Calculated properties

the Σ43 (761)[-111] symmetric tilt grain boundary in diamond-cubic Si | r²SCAN (remark: not checked against measurements) | bulk work of separation W_sep for the same planes as the GB: 3.42 J/m^2